Calculated properties

Mg3RhCu2 (space group P4/mmm) by optB88-vdW => formation energy -0.28 eV per atom
monoclinic WTiZrSi₆ (space group P2, no. 3) by r2SCAN => formation energy -0.42 eV per atom
tetragonal Ga₂SSe₂ (space group I4₁md, no. 109) by LDA => hole eff. mass (directional harmonic avg.) 0.355 m0
tetragonal MgBa₂F₆ (space group I4/mmm, no. 139) by WC => computed Eg 6.85 eV
trigonal RhCaTlI₆ (space group P312, no. 149) by PBEsol => CBM effective mass 0.71 m0
LaMnFeSi2 (space group I-4m2) by r2SCAN => formation energy -0.52 eV per atom
cubic W₅Ta₃ (space group Im3̄m, no. 229) by HSE06 => mean atomic volume 16.5 Å^3/atom
monoclinic LuHg₂AgSe₂S₂ (space group Cm, no. 8) by r2SCAN => average Lu-site bond length (4 nearest neighbors) 2.599 Å